Simulation summary

AlCuSSe (I2_12_12_1)
functional: r²SCAN
max. thickness-shear k²: 0.2 %
maximum effective transverse piezoelectric stress constant of a clamped thin film: 0.09 C/m²
(e31,f²/ε)_max: 0.1 GPa

AlBS4Zn (I-4)
functional: r²SCAN
max. thickness-shear k²: 0.6 %
maximum effective transverse piezoelectric stress constant of a clamped thin film: 0.18 C/m²
(e31,f²/ε)_max: 0.49 GPa

CdSnTe4Tl2 (I-42m)
functional: r²SCAN+rVV10 and r²SCAN
max. thickness-shear k²: 0.9 %
maximum effective transverse piezoelectric stress constant of a clamped thin film: 0.23 C/m²
(e31,f²/ε)_max: 0.18 GPa

AlCuTe4Zn2 (I-42m)
functional: r²SCAN+rVV10 and r²SCAN
max. thickness-shear k²: 0.0 %
maximum effective transverse piezoelectric stress constant of a clamped thin film: 0.04 C/m²
(e31,f²/ε)_max: 0 GPa

AgAuBaSe4Sn (C2)
functional: r²SCAN+rVV10 and r²SCAN
max. thickness-shear k²: 6.2 %
maximum effective transverse piezoelectric stress constant of a clamped thin film: 0.36 C/m²
(e31,f²/ε)_max: 1.1 GPa

Li3GaSiO5 (Pna21)
functional: r²SCAN
max. thickness-shear k²: 9.5 %
maximum effective transverse piezoelectric stress constant of a clamped thin film: 0.69 C/m²
(e31,f²/ε)_max: 7.1 GPa

B3 AlP
functional: r²SCAN
max. thickness-shear k²: 0.0 %
maximum effective transverse piezoelectric stress constant of a clamped thin film: 0.00 C/m²
(e31,f²/ε)_max: 0 GPa

MnFeTi2O6 (P1)
functional: PBEsol+U
max. thickness-shear k²: 0.6 %
maximum effective transverse piezoelectric stress constant of a clamped thin film: 0.35 C/m²
(e31,f²/ε)_max: 0.6 GPa

AgBO4Zn2 (I-42m)
functional: r²SCAN
max. thickness-shear k²: 4.6 %
maximum effective transverse piezoelectric stress constant of a clamped thin film: 0.54 C/m²
(e31,f²/ε)_max: 3.1 GPa

AuBaSbSr (F-43m)
functional: r²SCAN+rVV10 and r²SCAN
max. thickness-shear k²: 0.2 %
maximum effective transverse piezoelectric stress constant of a clamped thin film: 0.12 C/m²
(e31,f²/ε)_max: 0.06 GPa

F7OV2 (Cm)
functional: r²SCAN+U+rVV10 and HSE06
max. thickness-shear k²: 17.1 %
maximum effective transverse piezoelectric stress constant of a clamped thin film: 0.18 C/m²
(e31,f²/ε)_max: 0.85 GPa

Sr2GaAlS5 (Cmc21)
functional: r²SCAN
max. thickness-shear k²: 1.9 %
maximum effective transverse piezoelectric stress constant of a clamped thin film: 0.29 C/m²
(e31,f²/ε)_max: 0.62 GPa